| Crystal | System | Method | Remark | Binding energy (positive if bound) relative to 4 separate atoms of interstitial H 7.0 Å into the Si (Fermi level at the VBM of Si) [eV] | Binding energy (positive if bound) relative to 4 separate atoms of interstitial H 7.0 Å into the Si (Fermi level at mid-gap of Si) [eV] | Binding energy (positive if bound) relative to 4 separate atoms of interstitial H 7.0 Å into the Si (Fermi level at the CBM of Si) [eV] |
|---|---|---|---|---|---|---|
| Si-site vacancy with 4 H atoms added, near the interface of SiO<sub>2</sub> on (001) Si (model 2) | in the silicon, 2.7 Å away from interface 1 | DFT-r2SCAN | one site in one model; includes a wider rearrangement of the stack; not checked against measurements | 5.89 | 7.39 | 6.81 |